With optB88-vdW//rev-vdW-DF2, we obtain for CH₂CH₂I on CO-precovered Mo(110) (10.7 CO/nm²) (1.12 nm² cell) (remark: the same calculation in rev-vdW-DF2 missed its lab check on clean surfaces) an energy of formation from CH₄(g), HI(g) and H₂(g) of 2.35 eV.
With HSE06, we obtain for interstitial O near the a-Al₂O₃/a-InGaZn₄O₇ interface (6.4 Å into the amorphous InGaZn4O7 from interface 2, bonded to 3 In at charge 0, bonded to 3 In at charge -2, Fermi level at the VBM of amorphous InGaZn4O7, against O2 molecules) (remark: one site in one model; includes a wider rearrangement of the stack; not converged with the cell's size; its depth differs with its charge; not checked against measurements) a ΔHf (q = -2) of 4.61 eV.
Calculations on a gallium vacancy near the interface of SiO₂ with the two polar faces of Al₀.₂₅Ga₀.₇₅N (1.2 Å into the Al0.25Ga0.75N from interface 2, the N face, (000-1), of Al0.25Ga0.75N against SiO2, at a site bonded to 4 N, Fermi level at the VBM of Al0.25Ga0.75N, against α-Ga) with r2SCAN (remark: one site in one model; includes a wider rearrangement of the stack; not converged with the cell's size; not checked against measurements) yield a ΔHf (q = +2) of 3.44 eV, a ΔHf (q = +1) of 4.79 eV and a ΔHf (q = 0) of 6.18 eV.
Calculations on SiH₃ adsorbed on silicon-terminated PtSi(011) (lattice axes b < a < c) with a precoverage of 15.8 Si per nm² (1.58 nm² cell) with RPBE//rev-vdW-DF2 (remark: the same calculation in rev-vdW-DF2 missed its lab check on clean surfaces; the surface itself rearranges; the layer rearranges into a lower form than its reference; the search may have missed a lower arrangement of the layer) yield a formation energy with SiH₄(g) and H₂(g) as reference states of -0.48 eV and an adsorption energy difference from the bare surface (positive if weaker) of 0.11 eV.
Calculations on fluorine interstitial (F_i) in a-In-Ga-Zn-O with In:Ga:Zn = 5:1:3 (at a site where it rests at charge -1 as a fluoride ion, with F bonded to Ga at 2.10 Å, In at 2.33 Å, Zn at 2.35 Å, In at 2.48 Å, Fermi level at the conduction band minimum, against ½F2) with DD-PBE0 (remark: a learned potential made the glass; not checked against measurements; one site in one model) yield a charged-state formation energy (q = -1) of -3.53 eV.
Calculations on CH₃CHCH₃ adsorbed on Al/Cu-terminated θ-CuAl₂(101) with rev-vdW-DF2 (remark: this method missed its lab check) yield a formation energy with CH₄(g) and H₂(g) as reference states of 1.52 eV.
Calculations on Zr(CH3CH(CH2)CH3)F3 adsorbed on Al-terminated D023-ZrAl3(110) with RPBE//rev-vdW-DF2 (remark: the same calculation in rev-vdW-DF2 missed its lab check) yield a ΔEf [Zr(s), CH₄(g), HF(g), H₂(g) reference] of -2.52 eV.
Calculations on Ni(PF3) adsorbed on Ni-terminated δ-Ni2Si(100) (axes b < a < c) precovered with 8.6 SiCl per nm² (1.05 nm² cell) with rev-vdW-DF2 (remark: this method missed its lab check on clean surfaces; the layer rearranges into a higher form than its reference, and a lower one may exist; the layer has a lower arrangement that the search missed) yield a ΔEf [Ni(s), HF(g), PH₃(g), H₂(g) reference] of -1.59 eV and an adsorption energy difference from the bare surface (positive if weaker) of 1.39 eV.
With HSE06, we obtain for near-interface V_Ge in a SiO₂/Si₀.₇₅Ge₀.₂₅(110) stack (Si₀.₇₅Ge₀.₂₅ strained to the Si lattice) (4.6 Å into the Si0.75Ge0.25 from interface 2, at a site bonded to 4 Si, Fermi level at the VBM of Si0.75Ge0.25, against Ge) (remark: one site in one model; the defect moves or rebonds away from this site; not checked against measurements) a ΔHf (q = +1) of 3.18 eV.
Calculations on SiHCl2 adsorbed on Co/Si-terminated CoSi(100) precovered with 1.9 (EtCp) per nm² (1.56 nm² cell) with optB88-vdW//rev-vdW-DF2 (remark: the same calculation in rev-vdW-DF2 missed its lab check on clean surfaces) yield an energy of formation from HCl(g), SiH₄(g) and H₂(g) of -2.93 eV.
Calculations on CH₃C(O)₂CHCO(ads) on Rh(100) with r²SCAN+rVV10//rev-vdW-DF2 (remark: the same calculation in rev-vdW-DF2 missed its lab check) yield an energy of formation from CH₄(g), H₂O(g) and H₂(g) of 4.32 eV.
With r²SCAN+rVV10//rev-vdW-DF2, we obtain for cyclo[C(CH₂CH₃)CH₂CH₂CH₂CH₂]* on Al/Ru-terminated RuAl(110) (remark: the same calculation in rev-vdW-DF2 missed its lab check; some starts fell apart, so it may be short-lived; the slab's lower magnetic state isn't used) a formation energy with CH₄(g) and H₂(g) as reference states of 5.01 eV.
Calculations on SiH₃SiH₂ adsorbed on Ir(211) precovered with hexafluoroacetylacetonate at 1.6 per nm² (1.82 nm² cell, hfac: hexafluoroacetylacetonate) with rev-vdW-DF2 (remark: this method missed its lab check on clean surfaces; a bond is so stretched that an adsorbate may be little more than its pieces) yield a formation energy with SiH₄(g) and H₂(g) as reference states of -2.22 eV.
Calculations on H/Al₃Sc(111) (Al/Sc termination, Br precoverage 8.6 nm⁻²) (1.16 nm² cell) with RPBE//rev-vdW-DF2 (remark: the same calculation in rev-vdW-DF2 missed its lab check on clean surfaces) yield a formation energy E_f with respect to gaseous H₂ of -0.09 eV and an adsorption energy difference from the bare surface (positive if weaker) of 0.21 eV.
With DD-PBE0, we obtain for one F atom replacing one O atom in amorphous Ga-Zn oxide (Ga:Zn atomic ratio 2:1) (at an O site originally bonded to Ga at 1.82 Å, Ga at 1.95 Å, Zn at 1.98 Å, Fermi level at the conduction band minimum, against ½F2 and ½O2) (remark: a learned potential made the glass; not checked against measurements; one site in one model; includes a lasting rearrangement of the glass) a charged-state formation energy (q = -1) of -0.37 eV.
With r²SCAN+rVV10//rev-vdW-DF2, we obtain for Ni(CH₃N(CH₂)CH₂CH₂N(CH₃)CH₃) adsorbed on Al-terminated NiAl(100) (remark: the same calculation in rev-vdW-DF2 missed its lab check) a ΔEf [Ni(s), CH₄(g), NH₃(g), H₂(g) reference] of 4.01 eV.
Calculations on Pt on Si's site near the interface of pseudomorphic Si0.75Ge0.25 on Si(001) (1.9 Å into the Si from interface 1, at a site bonded to 4 Si, Fermi level at the VBM of Si0.75Ge0.25, against fcc Pt and Si) with HSE06 (remark: one site in one model; a hybrid's energy for a metal is a doubtful reference; not checked against measurements) yield a ΔHf (q = +2) of 0.54 eV, a ΔHf (q = +1) of 0.36 eV, a ΔHf (q = 0) of 0.38 eV, a ΔHf (q = -1) of 1.01 eV and a ΔHf (q = -2) of 1.99 eV.
With rev-vdW-DF2, we obtain for adsorbed SiH₂I on tetragonal WSi₂(112) (Si termination, 6.4 Br/nm² preadsorbed) (1.24 nm² cell) (remark: this method missed its lab check on clean surfaces; the surface itself rearranges; the layer rearranges into a higher form than its reference, and a lower one may exist; the layer has a lower arrangement that the search missed) an energy of formation from SiH₄(g), HI(g) and H₂(g) of -0.50 eV.
With HSE06, we obtain for interstitial H near the a-HfO₂/a-In₂O₃ interface (2.1 Å into the amorphous HfO2 from interface 1, bonded to 1 O at charge +1, bonded to 2 Hf + 1 In at charge -1, Fermi level at the VBM of amorphous In2O3, against H2 molecules) (remark: one site in one model; not converged with the cell's size; its depth differs with its charge; not checked against measurements) a ΔHf (q = -1) of 3.94 eV.
With rev-vdW-DF2, we obtain for SiH2I adsorbed on Ni/Si-terminated NiSi(111) precovered with 1.9 (EtCp) per nm² (1.54 nm² cell) (remark: this method missed its lab check on clean surfaces) an energy of formation from SiH₄(g), HI(g) and H₂(g) of -1.86 eV.
With r²SCAN+rVV10//rev-vdW-DF2, we obtain for Ru(cymene) adsorbed on Ru(10-15) precovered with 8.9 O per nm² (1.69 nm² cell, cymene: p-cymene) (remark: the same calculation in rev-vdW-DF2 missed its lab check on clean surfaces; the layer has a lower arrangement that the search missed; the search may have missed a lower arrangement of the layer) a formation energy relative to Ru(s), CH₄(g) and H₂(g) of 6.85 eV.
Calculations on interstitial O near the Al₂O₃/Si(001) interface (0.6 Å into the Si from interface 2, the lower (001) face of Si against Al2O3, bonded to 2 Si at charge 0, bonded to 2 Al at charge -2, Fermi level at the VBM of Si, against O2 molecules) with HSE06 (remark: one site in one model; its depth differs with its charge; not checked against measurements) yield a ΔHf (q = -1) of -1.49 eV.
Calculations on CHCHCHCC on the Al-terminated (101̄1) surface of Ni₂Al₃ with RPBE//rev-vdW-DF2 (remark: the same calculation in rev-vdW-DF2 missed its lab check) yield a formation energy with CH₄(g) and H₂(g) as reference states of 6.81 eV.
Calculations on hafnium substituting for gallium near the interface of amorphous HfO₂ on amorphous InGaZnO₄ (3.3 Å into the amorphous InGaZnO4 from interface 1, at a site bonded to 4 O, Fermi level at the VBM of amorphous InGaZnO4, against hcp Hf and α-Ga) with r2SCAN (remark: one site in one model; not converged with the cell's size; not checked against measurements) yield a ΔHf (q = +1) of -5.99 eV.